Calculated properties

Compound	Symmetry	Case	Functional	Resistivity times mean free path, ρλ (in the basal plane) [10⁻¹⁶ Ω m²]	Resistivity times mean free path, ρλ (along c) [10⁻¹⁶ Ω m²]
hexagonal GaAs	P63/mmc, no. 194	in the unit cell of AlAs	DFT (PBEsol)	11.45	8.378